Crystal  Space group  Case  Theory  Remark  Result
Ga7AlAs8  F-43m, No. 216  F in an interstitial position, atomically ordered alloy  HSE06  a lower state may be missing; spin-orbit coupling matters here, and is left out; this method missed its lab check  charge-state transition level (+/-) referenced to the VBM 0.17 eV; charge-state transition level (+/-) under the CBM 1.32 eV
AlSb  F-43m, No. 216  knocked-on antimony atom, primary knock-on atom with 4 bonds to Al, directed along [0.17 -1 0.01], 48° from head-on with a bonded neighbor, aimed 1.8 Å wide of the Al atom 4.8 Å ahead, 144-atom system at 0 K  r²SCAN molecular dynamics  -  peak displacement of the struck atom (6.91 eV recoil) 1.95 Å; peak displacement of the struck atom (8.29 eV recoil) 2.33 Å; peak displacement of the struck atom (9.95 eV recoil) 3.06 Å; peak displacement of the struck atom (11.9 eV recoil) 3.60 Å; peak displacement of the struck atom (13.1 eV recoil) 3.87 Å; peak displacement of the struck atom (14.3 eV recoil) 4.55 Å
parallel bilayer of H-WTe2 on SnS2 midway between AbC AbA and AbC BcB stacking  -  site order bottom to top, uppercase = anion, coherently strained layers  optB86b-vdW  not checked against measurements; rough, as the gap is nearly or fully closed; sensitive to the choice of valence shells  energy relative to AbC AbA stacking 15.07 meV per unit cell; d_int (distance between the layers' facing atomic planes) 3.303 Å
the reaction Ni(dmap)2(g) + 2 Al(CH3)3(g) → Ni(s) + 2 Al(dmap)(CH3)2(g) + C2H2(g) + 2 H2(g)  -  dmap: 1-dimethylamino-2-propoxide  rev-vdW-DF2  this method missed its lab check, putting depositions too far uphill  electronic energy of reaction -0.90 eV; Gibbs reaction energy at 200 °C, all gases at 1 bar each -2.22 eV; Gibbs reaction energy at 300 °C, all gases at 1 bar each -2.42 eV; Gibbs reaction energy at 400 °C, all gases at 1 bar each -2.63 eV
zinc-blende BP  F-43m  interstitial Mn  DD-RSH-CAM  a lower state may be missing; this method missed its lab check  upper limit of the stable charge-state range 2 e; minimum stable charge state 0.00 e
otherwise adsorbate-free Si0.5Ge0.5(001) 2×1 surface, epitaxially strained to Si (−2.0%)  -  reaction SiH2* → SiH* + H* (decomposition of an adsorbed fragment; the group's H moves to a surface Si atom that is two bonds from its site) bridging the two atoms of one dimer (Si and Si), surface supercell of 2.36 nm²  r²SCAN+rVV10  one random arrangement of the alloy; the path was followed in a higher electronic state  zero-point vibrational contribution to the energy of reaction -0.02 eV
Sn_3/WC(0001)-W (clean surface, W-terminated)  -  no reaction with the surface  PBEsol  the same calculation in r2SCAN+rVV10 missed its lab check  energy change on going from the flat-lying to the heaped or upright form 2.39 eV
wurtzite AlN(0001) thin-film capacitor with its top and bottom Pt(111) electrodes shorted together  -  8 cation planes thick, fcc Pt strained to fit the film, abrupt single-domain model, with 1/3 N removed for each outermost cation at its top interface  PBEsol with a finer k-mesh on r²SCAN+rVV10 geometries  not checked against measurements; an electrode reconstructed  ΔE (Pup state minus P_down state) 0.73 J m-2
anatase cell of 16 TiO2 units with 3 Ta and 1 Li occupying Ti positions  -  lowest-energy arrangement found, stress-free, space group Pmm2, ideal anatase cell axes with a ≤ b, single domain at 0 K and fixed strain  LDA  the same calculation in r2SCAN+rVV10 missed its lab check  secant permittivity along b between ±1 MV/cm 65.4; P_ind along b at 1 MV/cm 5.70 μC/cm2; dielectric energy density at an applied field of 1 MV/cm in the b direction 2.76 J/cm³
the reaction SiCl2CH3* → CH3* + SiCl2* on Sc/Si-terminated ScSi(010) (axes c < a < b)  -  -  harmonic transition-state theory on rev-vdW-DF2  this method missed its lab check on barriers; only an estimate, as no saddle converged  base-10 logarithm of the forward reaction rate constant in s⁻¹ at 200 °C 8.1; base-10 logarithm of the forward reaction rate constant in s⁻¹ at 300 °C 9.2; base-10 logarithm of the forward reaction rate constant in s⁻¹ at 400 °C 9.9; log10 of the reverse rate constant in s⁻¹ at 300 °C, per site at unit coverages 9.6
NiAl  Pm-3m, No. 221  single additional Al atom, kick-out configuration on an Ni site  r²SCAN + dilute-defect thermodynamics  not checked against measurements; a host atom left its site as it relaxed; may not be converged with the cell's size; may depend on the cell's size  E_f,eff (low T, stoichiometric composition) 5.87 eV
Ge/Ti co-doped orthorhombic Pbcn Hf0.5Zr0.5O2 with 3.12% Ge and 3.12% Ti on the cation sites  -  σ = 0, single SQS configuration, Hf15Zr15GeTiO64  PBEsol  not checked against measurements  smallest pseudocubic lattice constant 4.926 Å; median of the three pseudocubic lattice parameters 5.167 Å; long-axis lattice parameter of the pseudocubic cell 5.653 Å
monoclinic HfO2(001) slab confined between the (001) faces of two TaN electrodes  -  added Cl atom (bonded to 1 Ta at 2.48 Å and 2 Hf at 2.52 to 2.56 Å; 2.2 Å into the monoclinic HfO2(001) from the electrode's outer plane) at Cl on O's site (2.2 Å into the monoclinic HfO2(001) from the electrode's outer plane) in a stack  r²SCAN ΔSCF  atoms' shifts narrowly missed their lab check; one small model of the interface; the stack has a lower, rebuilt form; the oxide's binding energies are probably too high  Cl 2p3/2 core-electron binding energy (CEBE) from the Fermi level, with one-line calibration to experiment 200.95 eV
Ru2Al3  I4/mmm, No. 139  vacancy-assisted Fe migration, occupying the Al lattice site, associated with a missing Al atom  optB86b-vdW on r²SCAN geometries  the same calculation in r2SCAN missed its lab check; an upper bound  activation energy of diffusion at a fixed vacancy concentration 0.66 eV
the reaction CoH(PF3)4* → Co(PF3)4* + H* on Si-terminated CoSi2(111) precovered with 6.1 Co per nm²  -  1.49 nm² cell  harmonic transition-state theory on r²SCAN+rVV10//rev-vdW-DF2  the same calculation in rev-vdW-DF2 missed its lab check on clean surfaces' barriers; the barrier may be far too high, as the path may not begin at the reactant's lowest pose; may include the slab's own magnetism; the program warned about an electronic state; only an estimate, as no saddle converged; may be too fast, as any rise to the separated fragments isn't counted  base-10 logarithm of the reactive sticking coefficient at 300 °C 0.0
CH adsorbed on Ir(100)  -  -  rev-vdW-DF2  -  adsorbate net charge from Bader charge analysis -0.41 e; work function change upon adsorption at one adsorbate per 1.19 nm² -0.17 eV; highest harmonic vibrational frequency of the adsorbate 2961 cm^-1